Formula & Case & Method & Remark & Result \\
\hline
tantalum cluster containing 4 atoms on alpha-cristobalite SiO$_2$(101), single silanol density 4.9 per nm² & lowest-energy geometry found, no chemical reaction with the support & PBEsol & the same calculation in r2SCAN+rVV10 missed its lab check; rests on an intact structure that is metastable against reacting with the surface & energy per atom relative to the bulk metal 3.50 eV; per-atom atomization energy of the supported cluster, to free atoms and the bare surface 5.44 eV; dissociation energy into adsorbed 2-atom and 2-atom clusters 6.30 eV \\
amorphous Si$_3$N$_4$ film surface with NH$_2$ and NH site densities of 4.3 and 4.3 nm⁻², respectively & reaction N-H* + RuCp2 → N-Ru(C5H5)* + CpH (RuCp2 = bis(cyclopentadienyl)ruthenium) at a full inhibitor layer of butanal (bound by butanal → C4H8O*; 0.9 per nm²), 1.16 nm² supercell, gas pressure 10 Pa & transition-state theory on r2SCAN+rVV10 & not checked against measurements; its edge-sharing tetrahedra may be unusually reactive; one patch of a glass that a learned potential made; the slab has a lower form; with estimated vibrations & log10 of net reaction events per site per second at 150 °C, disregarding competing reactions -20.6; log10 of net reaction events per site per second at 250 °C, disregarding competing reactions -16.2; log10 of net reaction events per site per second at 350 °C, disregarding competing reactions -13.6 \\